First-principles data

Q: What does hybrid DFT (HSE06) give for a Be_Cu center in cuprite (cuprous oxide) (remark: spin-orbit coupling matters here, and is left out; this method missed its lab check)?
A: The charge-state transition level (+1/0) referenced to the VBM is 1.66 eV, the charge-state transition level (+1/0) under the CBM is 0.38 eV, the charge-state transition level (0/−1) referenced to the VBM is 1.90 eV and the charge-state transition level (0/−1) under the CBM is 0.13 eV.

Task: estimate the rev-vdW-DF2 result for Sn on W's site beside a vacancy of Se in free-standing monolayer 2H-WSe2 (remark: such values missed their lab check).
Answer: charge-state transition level (+1/0) referenced to the VBM 0.01 eV, charge-state transition level (+1/0) under the CBM 1.59 eV, defect level ε(+1/0) with respect to the vacuum level -5.30 eV, charge-state transition level (0/−1) referenced to the VBM 0.81 eV, charge-state transition level (0/−1) under the CBM 0.79 eV and defect level ε(0/-1) with respect to the vacuum level -4.51 eV

Q: What does hybrid DFT (HSE06) give for Er on Zr's site in HfZrO4 in P-1 (an ordered alloy) (remark: the host's gap may be too narrow; not checked against measurements; 4f levels left out)?
A: The charge-state transition level (+1/−1) referenced to the VBM is 0.87 eV and the charge-state transition level (+1/−1) under the CBM is 4.58 eV.

Task: estimate the r2SCAN with HSE06 band edges result for Al on Si's site in beta-Si3N4 in P63/m (remark: the host's gap may be too narrow; this method missed its lab check).
Answer: charge-state transition level (0/−1) referenced to the VBM 0.87 eV and charge-state transition level (0/−1) under the CBM 4.90 eV

Q: What does hybrid DFT (HSE06) give for a Pt_i center in monoclinic gallium oxide (remark: a lower state may be missing; spin-orbit coupling matters here, and is left out; less sure for a partly filled d or f shell; the host's gap may be too narrow; this method missed its lab check)?
A: The charge-state transition level (+4/+2) referenced to the VBM is 1.76 eV, the charge-state transition level (+4/+2) under the CBM is 2.46 eV, the charge-state transition level (+2/0) referenced to the VBM is 2.55 eV and the charge-state transition level (+2/0) under the CBM is 1.68 eV.

Q: What does hybrid DFT (HSE06) give for a Pd_C center in cubic carbon in Fd-3m (remark: less sure for a partly filled d or f shell; the host's gap may be too narrow)?
A: The charge-state transition level (+2/+1) referenced to the VBM is 1.00 eV, the charge-state transition level (+2/+1) under the CBM is 4.30 eV, the charge-state transition level (+1/0) referenced to the VBM is 2.27 eV, the charge-state transition level (+1/0) under the CBM is 3.03 eV, the charge-state transition level (0/−1) referenced to the VBM is 3.38 eV and the charge-state transition level (0/−1) under the CBM is 1.92 eV.

Q: What does DFT (r2SCAN) give for the V_O–V_O pair in cubic scandium oxide in Ia-3 (lowest-energy configuration for each charge state) (remark: not checked against measurements)?
A: The charge-state transition level (0/−1) referenced to the VBM is 4.35 eV, the pressure coefficient of the (0/-1) charge transition level with respect to the valence band edge is 9 meV/GPa and the pressure coefficient of EC − ε(0/-1) is -1 meV/GPa.

Task: estimate the rev-vdW-DF2 result for freestanding 1T-HfS2 monolayer with one Al adatom (remark: a shallow level, mostly set by the cell's size; depends on the cell's size; such values missed their lab check).
Answer: charge-state transition level (+1/0) referenced to the VBM 0.99 eV, charge-state transition level (+1/0) under the CBM 0.23 eV and defect level ε(+1/0) with respect to the vacuum level -5.53 eV

Task: estimate the hybrid DFT (HSE06) result for a Ru_i center in anatase (titanium dioxide) (remark: a lower state may be missing; less sure for a partly filled d or f shell; the host's gap is unsure; this method missed its lab check).
Answer: charge-state transition level (+3/+2) referenced to the VBM 2.58 eV and charge-state transition level (+3/+2) under the CBM 1.11 eV

Q: What does hybrid DFT (HSE06) give for substitutional P on the S site in freestanding 2H-WS2 monolayer (remark: such values missed their lab check)?
A: The charge-state transition level (0/−1) referenced to the VBM is 0.66 eV, the charge-state transition level (0/−1) under the CBM is 1.71 eV and the defect level ε(0/-1) with respect to the vacuum level is -5.46 eV.

Q: What does G0W0 from r2SCAN + r2SCAN relaxation energies give for a Ta_B center in c-boron nitride (remark: spin-orbit coupling matters here, and is left out; less sure for a partly filled d or f shell; the host's gap may be too narrow; not converged with the cell's size; not checked against measurements)?
A: The charge-state transition level (+2/+1) referenced to the VBM is 2.85 eV.

Q: What does r2SCAN+rVV10 give for N on Se's site in free-standing monolayer MoSSe (Janus 2H) (remark: such values missed their lab check)?
A: The charge-state transition level (+1/0) referenced to the VBM is -0.09 eV, the charge-state transition level (+1/0) under the CBM is 1.76 eV, the defect level ε(+1/0) with respect to the vacuum level is -5.97 eV, the charge-state transition level (0/−1) referenced to the VBM is 0.84 eV, the charge-state transition level (0/−1) under the CBM is 0.83 eV and the defect level ε(0/-1) with respect to the vacuum level is -5.04 eV.

Q: What does hybrid DFT (HSE06) give for F on Se's site in gamma-InSe in R3m (on the 3a site with 3 In neighbours at a mean 2.65 Å) (remark: this method missed its lab check)?
A: The charge-state transition level (+1/−1) referenced to the VBM is 0.91 eV and the charge-state transition level (+1/−1) under the CBM is 0.24 eV.

Task: estimate the r2SCAN+rVV10 with HSE06 band edges result for an Au_Mo center in 2H-molybdenum disulfide in P6_3/mmc (remark: spin-orbit coupling matters here, and is left out; less sure for a partly filled d or f shell; a charge may not be stable; a lower state may be missing).
Answer: charge-state transition level (−1/−2) referenced to the VBM 1.25 eV and charge-state transition level (−1/−2) under the CBM 0.23 eV

Task: estimate the DD-r2SCAN result for a P_Al center in wurtzite aluminum nitride in P6_3mc (lowest-energy configuration for each charge state) (remark: not checked against measurements).
Answer: charge-state transition level (+2/0) referenced to the VBM 4.61 eV, pressure coefficient of the (+2/0) charge transition level with respect to the valence band edge 25 meV/GPa and pressure coefficient of EC − ε(+2/0) 19 meV/GPa

Q: What does DD-r2SCAN give for a B_Hf center in m-hafnium oxide (total magnetic moment 2 μB for q = +1 and 1 μB for q = 0) (remark: it has rearranged away from the named sites; the same atoms are lower as another defect; the host itself traps this carrier about as well)?
A: The charge-state transition level (+1/0) referenced to the VBM is 0.95 eV and the charge-state transition level (+1/0) under the CBM is 5.63 eV.

Task: estimate the r2SCAN+rVV10 + spin-orbit coupling result for free-standing 2H-MoSe2 monolayer with N replacing one Se atom and a neighbouring Se atom missing from the same plane (remark: such values missed their lab check).
Answer: charge-state transition level (+1/0) referenced to the VBM -0.26 eV, charge-state transition level (+1/0) under the CBM 1.72 eV, defect level ε(+1/0) with respect to the vacuum level -5.74 eV, charge-state transition level (0/−1) referenced to the VBM 0.59 eV, charge-state transition level (0/−1) under the CBM 0.87 eV and defect level ε(0/-1) with respect to the vacuum level -4.89 eV

Q: What does G0W0 from r2SCAN + r2SCAN relaxation energies give for a Sb_Te center in α-tellurium dioxide (remark: the host's gap may be too narrow; not converged with the cell's size; not checked against measurements)?
A: The charge-state transition level (+1/−1) referenced to the VBM is 1.27 eV.

Q: What does DD-RSH-CAM give for an Al_i center in zinc-blende ZnTe (remark: a lower state may be missing; the guest may have taken a host atom's site; spin-orbit coupling matters here, and is left out; this method missed its lab check)?
A: The charge-state transition level (+2/+1) referenced to the VBM is 0.95 eV, the charge-state transition level (+2/+1) under the CBM is 1.86 eV, the charge-state transition level (+1/−1) referenced to the VBM is 2.45 eV and the charge-state transition level (+1/−1) under the CBM is 0.36 eV.

Task: estimate the rev-vdW-DF2 result for a vacancy of Pd in free-standing monolayer PdS2 (pentagonal) (remark: such values missed their lab check).
Answer: charge-state transition level (+1/0) referenced to the VBM -0.34 eV, charge-state transition level (+1/0) under the CBM 1.64 eV, defect level ε(+1/0) with respect to the vacuum level -6.12 eV, charge-state transition level (0/−1) referenced to the VBM 0.74 eV, charge-state transition level (0/−1) under the CBM 0.56 eV and defect level ε(0/-1) with respect to the vacuum level -5.04 eV

Q: What does DD-RSH-CAM give for a Ta_i center in zinc-blende gallium phosphide (remark: a lower state may be missing; spin-orbit coupling matters here, and is left out; less sure for a partly filled d or f shell; this method missed its lab check)?
A: The charge-state transition level (+2/+1) referenced to the VBM is 1.07 eV, the charge-state transition level (+2/+1) under the CBM is 1.24 eV, the charge-state transition level (+1/0) referenced to the VBM is 1.53 eV, the charge-state transition level (+1/0) under the CBM is 0.78 eV, the charge-state transition level (0/−1) referenced to the VBM is 1.97 eV and the charge-state transition level (0/−1) under the CBM is 0.34 eV.

Q: What does DD-PBE0 on r2SCAN geometries give for an extra Co atom in amorphous SiO2 (mean over cells' lowest sites) (remark: not checked against measurements; a learned potential made the glass; charge or spin leaves the guest in some cells; this method may prefer other sites)?
A: The charge-state transition level (+3/+2) referenced to the VBM is 0.09 eV.

Task: estimate the hybrid DFT (HSE06) result for a vacancy of Ga in CuAu-I ordered InGaAs2 in P-4m2 (an ordered alloy, in its lowest form at each charge) (remark: the spin is unsure; not checked against measurements).
Answer: charge-state transition level (−1/−2) referenced to the VBM 0.36 eV, pressure coefficient of the (-1/-2) charge transition level with respect to the valence band edge -16 meV/GPa and pressure coefficient of EC − ε(-1/-2) 120 meV/GPa

Q: What does r2SCAN+rVV10 + spin-orbit coupling give for an adatom of Ti on free-standing monolayer 1T-ZrS2 (remark: such values missed their lab check)?
A: The charge-state transition level (0/−1) referenced to the VBM is 1.50 eV, the charge-state transition level (0/−1) under the CBM is 0.00 eV, the defect level ε(0/-1) with respect to the vacuum level is -5.26 eV, the charge-state transition level (−1/−2) referenced to the VBM is 1.77 eV, the charge-state transition level (−1/−2) under the CBM is -0.28 eV and the defect level ε(-1/-2) with respect to the vacuum level is -4.98 eV.

Task: estimate the DD-r2SCAN result for F on O's site next to N on O's site in MgO in Fm-3m (in its lowest form at each charge) (remark: the pair may not be bound; not checked against measurements).
Answer: charge-state transition level (+2/+1) referenced to the VBM 1.62 eV, pressure coefficient of the (+2/+1) charge transition level with respect to the valence band edge -17 meV/GPa and pressure coefficient of EC − ε(+2/+1) 82 meV/GPa

Task: estimate the hybrid DFT (HSE06) result for O interstitial in an amorphous In-Zn mixed oxide (In:Zn = 1:3 by moles of metal) (site that at defect charge 0 hosts a peroxo group, with three O–Zn bonds of 1.98, 2.04 and 2.42 Å from one O and two of 1.98 and 2.04 Å from the other) (remark: a learned potential made the glass; not checked against measurements, and a related check on crystals missed; one site in one model).
Answer: charge-state transition level (0/−2) referenced to the VBM 1.73 eV

Q: What does hybrid DFT (HSE06) give for a B_C center in β-silicon carbide (lowest-energy configuration for each charge state) (remark: not checked against measurements)?
A: The charge-state transition level (0/−1) referenced to the VBM is 0.69 eV, the pressure coefficient of the (0/-1) charge transition level with respect to the valence band edge is 3 meV/GPa and the pressure coefficient of EC − ε(0/-1) is -5 meV/GPa.
As measured, SiC (3C, F-43m) has a defect level above the valence band of 735 meV (for B, acceptor, cubic site, photoluminescence).

Q: What does r2SCAN+rVV10 give for Bi_Ga in free-standing monolayer GaSe (remark: such values missed their lab check)?
A: The charge-state transition level (0/−1) referenced to the VBM is 2.25 eV, the charge-state transition level (0/−1) under the CBM is 0.34 eV, the defect level ε(0/-1) with respect to the vacuum level is -3.84 eV, the charge-state transition level (−1/−2) referenced to the VBM is 2.95 eV, the charge-state transition level (−1/−2) under the CBM is -0.35 eV and the defect level ε(-1/-2) with respect to the vacuum level is -3.14 eV.

Q: What does HISS give for Cr on Ge's site in diamond-cubic Ge in Fd-3m (net spin 2 μB at charge 0 and 3 μB at charge -1) (remark: may be a broken-symmetry spin state; this method missed its lab check)?
A: The charge-state transition level (0/−1) referenced to the VBM is 0.45 eV and the charge-state transition level (0/−1) under the CBM is 0.61 eV.
Experimentally, Ge (Fd-3m) has a defect level above the valence band of 0.12 eV (for Cr, 300 K, acceptor).

Task: estimate the dielectric-dependent range-separated hybrid r2SCAN result for free-standing single layer of 1T-SnSe2 with one Sn atom missing (remark: the same atoms are lower as another defect; such values missed their lab check).
Answer: charge-state transition level (0/−1) referenced to the VBM 2.13 eV, charge-state transition level (0/−1) under the CBM 0.23 eV and defect level ε(0/-1) with respect to the vacuum level -4.91 eV

Q: What does r2SCAN with HSE06 band edges give for a Cr_Y center in monoclinic YAl3N4 in Cm (chemically ordered alloy) (remark: less sure for a partly filled d or f shell; a charge may not be stable; an unsure finite-size correction; the carriers may be the host's own; the host's gap may be too narrow; this method missed its lab check)?
A: The charge-state transition level (+3/+2) referenced to the VBM is 0.20 eV and the charge-state transition level (+3/+2) under the CBM is 3.51 eV.

Task: estimate the hybrid DFT (HSE06) result for a Pt_i center in α-quartz silica in P3_221 (μ_tot(q = -1) = 1 μB, μ_tot(q = -2) = 0 μB, q = -2 in a metastable atomic configuration) (remark: one charge is never the lowest (negative U)).
Answer: charge-state transition level (−1/−2) referenced to the VBM 6.15 eV and charge-state transition level (−1/−2) under the CBM 1.67 eV